Calculated properties

A (11-20) slab of Ba2PI (No. 166) (slab thickness = 11.7 Å) was studied in vdW-DF3-opt2, where its electron affinity χ equals 2.43 eV. A (100) slab of SrBe2N2 (No. 140) (slab thickness = 11.2 Å) was studied in PBEsol, where its electron affinity χ equals 3.09 eV.